{"compound": "ThBiTe", "space_group": "P4/nmm, No. 129", "method": "PBEsol", "average DOS within approximately ±0.2 eV of the Fermi level [states/eV per atom]": 0.478, "Voigt–Reuss–Hill shear modulus [GPa]": 30.42, "modulus of elasticity (Hill average) [GPa]": 80.29, "C11 [GPa]": 105.1, "C12 [GPa]": 80.07, "C13 [GPa]": 43.57}
{"compound": "CsNiBO3", "space_group": "P212121", "method": "r2SCAN", "maximum local spin moment [Bohr magnetons]": 1.640}
{"compound": "BaS", "space_group": "P63/mmc", "system": "started as wurtzite", "method": "LDA", "formation energy per atom [eV per atom]": -2.10, "measured": "BaS (Fm-3m): formation enthalpy = -463.6 kJ/mol, or -2.402 eV/atom (298.15 K, solution calorimetry and equilibria)"}
{"compound": "Ir₂Pt₂GeSi₃", "space_group": "Pm, No. 6", "method": "r2SCAN", "average DOS within approximately ±0.2 eV of the Fermi level [states/eV per atom]": 0.129}
{"compound": "La₂Au₄AgPb", "space_group": "R3̄m, No. 166", "method": "PBE", "average DOS within approximately ±0.2 eV of the Fermi level [states/eV per atom]": 0.398}
{"compound": "SnSi₂", "space_group": "I4̄m2, No. 119", "system": "(110) biaxial strain, ε = +1.6%", "method": "LDA", "strain energy Es [meV per atom]": 4.599, "avg. in-plane stress (+ = tension) [GPa]": 1.903}
{"compound": "FeCoNi₂", "space_group": "Pmm2, No. 25", "system": "(010) biaxial strain, ε = +1.6%", "method": "PET-OMat-S (machine-learned potential)", "V/N [Å³ per atom]": 11.1}
{"compound": "Ti2N2O", "space_group": "Cc", "method": "PBEsol", "formation energy per atom [eV per atom]": -1.97}